Computed values

Compound; Symmetry; Case; Theory; Remark; Result
AgZn4; C2/m; (100) slab, film thickness 11.8 Å; r²SCAN+D4; -; average DOS within approximately ±0.2 eV of the Fermi level 0.251 states/eV per atom
TiMo4S8Se2; -; 2D sheet; TASK; doubtful; EA 5.55 eV